Simulation summary

Within HSE06+D3(BJ), an O vacancy near the a-Al2O3/monolayer-MoS2 interface (3-coordinated site (all Al) in amorphous Al2O3, 2.1 Å away from interface 1) (remark: one site in one model; this method missed its lab check) is found to have an isotropic 27Al hyperfine splitting constant of the atom bearing the most spin density, in the +1 charge state of 522.4 MHz. Within HSE06 (relaxed in HSE06), hydrogen interstitial in melt-quenched amorphous InGaZnO4 (3 K/ps) (sample #6 (168 atoms), Fermi level at the CBM, relative to ½H2) (remark: a learned potential made the glass; the activation energy is too high, to judge by measurements) is found to have an E_f + Em (lowest formation energy, long-range migration barrier), q = +1 of 0.09 eV. The fluorine–magnesium complex (FO–MgHf) in monoclinic hafnium oxide (charge 0, spin 1/2, on the O site with 3 Hf at a mean 2.08 Å, about C1 symmetry, nucleus: O with 3 Hf at 2.03 to 2.16 Å, 2.88 Å from the atom with the most spin) was studied in HSE (remark: this charge is never the stable one), where its p-orbital spin population in the atom's PAW sphere equals 0.026 electrons. Within LAK on r2SCAN geometries, a Zn atom (bonded to 4 O; 2.71 Å from the defect) at an O vacancy with one H 2.6 Å away (charge +1; as H on metal; the missing O was bonded to 1 In and 3 Zn; the metals nearest to the vacant site are Zn at 2.4 Å, Zn at 2.6 Å, Zn at 2.7 Å, In at 2.9 Å and Zn at 3.1 Å) in amorphous In-Zn-O with In:Zn = 1:5 (remark: such values missed their lab check; a learned potential made the glass; includes a lasting rearrangement of the glass) is found to have a ⁶⁷Zn quadrupole coupling C_Q (eQV_zz/h) of -33.9 MHz. Within HSE, a gadolinium dopant on a germanium site in hexagonal GeO2 is found to have a Gd–O nearest-neighbour bond length for charge -1 of 2.14 angstrom and a distance of the Gd atom from the lattice site, charge -1 of 0.27 angstrom. The reaction Al-O + H2 → Al-H + H-O of one molecule with one Al-O bond in non-crystalline LaAlO3 (average of 3 typical bonds) was studied in rev-vdW-DF2 on r2SCAN+rVV10 geometries (remark: barely checked against measurements; a learned potential made the glass; probably about 0.2 eV too low, to judge by coupled cluster on molecules; the search is unsure in glasses with a metal; many such bonds gave no path; at some sites the attacked bond doesn't fully break), where its reaction barrier measured from the free molecule and the empty glass equals 2.31 eV. Ca on Al's site in wurtzite AlN (space group P63mc) (charge +1, spin 1, about Cs symmetry, nucleus: Al with 4 N at 1.85 to 1.94 Å, 1.94 Å from the atom with the most spin, mean of 2 alike) was studied in PBEsol on HSE06 geometries, where its quadrupole coupling constant CQ(²⁷Al) equals 7.74 MHz and its site spin magnetisation (Voronoi-cell integration) equals 0.001 electrons. the step HCl* → Cl* + H* on the Si-terminated PtSi(011) surface, axes b < a < c, with a Pt precoverage of 7.6 nm⁻² (1.58 nm² surface supercell) was studied in optB88-vdW//rev-vdW-DF2 (remark: the same calculation in rev-vdW-DF2 missed its lab check on clean surfaces' barriers; an adsorbed state may be short-lived; the layer has a lower arrangement that the search missed; the saddle has no imaginary mode on a rigid slab), where its Ea from the adsorbed reactant equals 0.00 eV.